Crystal & Symmetry & System & Functional & Remark & Smallest-magnitude principal value of the ²⁵Mg hyperfine tensor [MHz] & Principal value of A(²⁵Mg) with the second-largest magnitude [MHz] & Magnesium-25 hyperfine interaction along the principal axis of strongest coupling [MHz] \\
\hline
MgO & - & hydrogen-nitrogen pair (H$_{i}$–N$_{O}$), charge -1, spin 1/2, about Cs symmetry, nucleus: Mg with 1 H at 1.85 Å, 1 N at 2.03 Å and 5 O at 2.09 to 2.26 Å, 1.85 Å from the atom with the most spin & hybrid DFT (HSE06) & this charge is never the stable one; the isotropic part lacks core polarization & 0.88 & 0.90 & -1.60 \\
4H-SiC & P63mc & Mg on Si's site next to Mg on Si's site, 4H polytype, charge -1, spin 3/2, on the hexagonal site of Si and the quasi-cubic site of Si, about C1 symmetry, nucleus: Mg with 4 C at 2.05 to 2.17 Å, part of the defect, 2.07 Å from the atom with the most spin & hybrid DFT (HSE06) & the isotropic part lacks core polarization & 0.36 & 2.13 & 4.33 \\
θ-Al2O3 & C2/m & Mg on Al's site next to a vacancy of O, charge 0, spin 1/2, on the O site with 3 Al at a mean 1.83 Å and the Al site with 6 O at a mean 1.93 Å, about C1 symmetry, nucleus: Mg with 5 O at 1.95 to 2.10 Å, part of the defect, 3.33 Å from the atom with the most spin & hybrid DFT (HSE06) & this charge is never the stable one; the isotropic part lacks core polarization & -6.04 & -6.06 & -9.42 \\
ferroelectric orthorhombic HfO$_{2}$ & - & titanium-magnesium pair (TiHf–MgHf), charge -1, spin 1/2, about C1 symmetry, nucleus: Mg with 7 O at 2.08 to 2.46 Å, part of the defect, 2.08 Å from the atom with the most spin & hybrid DFT (HSE06) & this charge is never the stable one; the electron may be partly the host's own; the isotropic part lacks core polarization & 2.43 & 3.17 & 3.19 \\
monoclinic ZrO$_{2}$ & - & magnesium-hafnium pair (MgZr–HfZr), charge -1, spin 1/2, about C1 symmetry, nucleus: Mg with 6 O at 2.02 to 2.24 Å, part of the defect, 2.18 Å from the atom with the most spin & hybrid DFT (HSE06) & this charge is never the stable one; the isotropic part lacks core polarization & 1.48 & 2.23 & 2.24 \\